Crystal	Space group	Method	m_e* (DOS) [m_0]	N_c at 300 K [cm⁻³]	Energy offset of the second conduction band from the first [eV]	Effective mass (holes) [m_0]	Hole density-of-states effective mass [m_0]	Valence-band effective DOS at 300 K [cm⁻³]
C10H8N12O2Zn2	C2/c	r²SCAN+rVV10	5.9	3.6e+20	0.00	4.0	5.1	2.9e+20